First-principles data

With r2SCAN, we obtain for PbFeRuZr in F4̄3m, No. 216 a C44 of 93.09 GPa, a Poisson's ratio (Voigt–Reuss–Hill average) of 0.285, a polycrystalline longitudinal sound velocity of 5.150 km s⁻¹, a polycrystalline transverse sound velocity of 2.825 km s⁻¹ and a θD from elastic constants of 368.0 K.
With SevenNet-l3i5 (machine-learned potential), we obtain for Ni₂TaZn in P4/mmm, No. 123 a C44 of 62.42 GPa, a Poisson's ratio (Voigt–Reuss–Hill average) of 0.394, a polycrystalline longitudinal sound velocity of 4.572 km s⁻¹, a polycrystalline transverse sound velocity of 1.911 km s⁻¹ and a θD from elastic constants of 273.2 K.
With SevenNet-0 (machine-learned potential), we obtain for RuNiCo in P3m1, No. 156 a C44 of 36.76 GPa, a Poisson's ratio (Voigt–Reuss–Hill average) of 0.394, a polycrystalline longitudinal sound velocity of 5.108 km s⁻¹, a polycrystalline transverse sound velocity of 2.134 km s⁻¹ and a θD from elastic constants of 312.4 K.
With PET-MAD-S 1.6 (machine-learned potential), we obtain for GaAl6Sb4As3 in R3m a C44 of 29.40 GPa, a Poisson's ratio (Voigt–Reuss–Hill average) of 0.262, a HV (empirical estimate) of 4.889 GPa, a polycrystalline longitudinal sound velocity of 4.879 km s⁻¹, a polycrystalline transverse sound velocity of 2.771 km s⁻¹ and a θD from elastic constants of 307.5 K.
With PET-OMat-S (machine-learned potential), we obtain for Fe₂LaMgSb₂ in P3̄m1, No. 164 a C44 of 42.52 GPa, a Poisson's ratio (Voigt–Reuss–Hill average) of 0.286, a polycrystalline longitudinal sound velocity of 4.312 km s⁻¹, a polycrystalline transverse sound velocity of 2.359 km s⁻¹ and a θD from elastic constants of 285.9 K.
With MACE-MPA-0 (machine-learned potential), we obtain for Al₃InSb₂As₂ in R3m, No. 160 a C44 of 20.60 GPa, a Poisson's ratio (Voigt–Reuss–Hill average) of 0.306, a HV (empirical estimate) of 3.498 GPa, a polycrystalline longitudinal sound velocity of 4.341 km s⁻¹, a polycrystalline transverse sound velocity of 2.294 km s⁻¹ and a θD from elastic constants of 252.1 K.
Calculations on Na₂CsP in Fm3̄m, No. 225 with LDA yield a C44 of 0.68 GPa and a Poisson's ratio (Voigt–Reuss–Hill average) of 0.414.
With PET-OMAD-S (machine-learned potential), we obtain for Ga₄InPAs₄ in R3m, No. 160 a C44 of 28.80 GPa, a Poisson's ratio (Voigt–Reuss–Hill average) of 0.275, a HV (empirical estimate) of 5.039 GPa, a polycrystalline longitudinal sound velocity of 4.556 km s⁻¹, a polycrystalline transverse sound velocity of 2.540 km s⁻¹ and a θD from elastic constants of 295.0 K.
Calculations on Ga₂Rh in P4/mmm, No. 123 with MACE-MPA-0 (machine-learned potential) yield a C44 of 38.30 GPa, a Poisson's ratio (Voigt–Reuss–Hill average) of 0.321, a polycrystalline longitudinal sound velocity of 4.893 km s⁻¹, a polycrystalline transverse sound velocity of 2.512 km s⁻¹ and a θD from elastic constants of 324.5 K.
With MACE-MPA-0 (machine-learned potential), we obtain for NbNaO₂ in P6̄m2, No. 187 a C44 of 23.15 GPa, a Poisson's ratio (Voigt–Reuss–Hill average) of 0.310, a polycrystalline longitudinal sound velocity of 6.495 km s⁻¹, a polycrystalline transverse sound velocity of 3.406 km s⁻¹ and a θD from elastic constants of 499.3 K.
With BEEF-vdW, we obtain for L12 Ir₃Zr in Pm3̄m, No. 221 (at a pressure of 2 GPa) a C44 of 201.1 GPa, a Poisson's ratio (Voigt–Reuss–Hill average) of 0.259, a polycrystalline longitudinal sound velocity of 5.178 km s⁻¹, a polycrystalline transverse sound velocity of 2.954 km s⁻¹ and a θD from elastic constants of 389.9 K.
With SevenNet-0 (machine-learned potential), we obtain for Al₃Mn₂Ir in P4/mmm, No. 123 a C44 of 74.88 GPa and a Poisson's ratio (Voigt–Reuss–Hill average) of 0.360.
Calculations on ScCo2Ga4 in R-3m (on the lattice of ScIr2Ga4) with MACE-MPA-0 (machine-learned potential) yield a C44 of 32.72 GPa, a Poisson's ratio (Voigt–Reuss–Hill average) of 0.269, a polycrystalline longitudinal sound velocity of 4.107 km s⁻¹, a polycrystalline transverse sound velocity of 2.309 km s⁻¹ and a θD from elastic constants of 300.5 K.
Calculations on Al₅Fe₃ in P4/mmm, No. 123 with PBEsol yield a C44 of 147.0 GPa, a Poisson's ratio (Voigt–Reuss–Hill average) of 0.233, a polycrystalline longitudinal sound velocity of 7.736 km s⁻¹, a polycrystalline transverse sound velocity of 4.566 km s⁻¹ and a θD from elastic constants of 651.9 K.
With PBEsol, we obtain for IrCa₆O in P3̄1m, No. 162 a C44 of 5.77 GPa, a Poisson's ratio (Voigt–Reuss–Hill average) of 0.341, a polycrystalline longitudinal sound velocity of 3.415 km s⁻¹, a polycrystalline transverse sound velocity of 1.676 km s⁻¹ and a θD from elastic constants of 178.8 K.
With PET-OMat-S (machine-learned potential), we obtain for Co₄Mn₃Si in I4/mmm, No. 139 a C44 of 138.8 GPa, a Poisson's ratio (Voigt–Reuss–Hill average) of 0.293, a polycrystalline longitudinal sound velocity of 6.658 km s⁻¹, a polycrystalline transverse sound velocity of 3.600 km s⁻¹ and a θD from elastic constants of 532.2 K.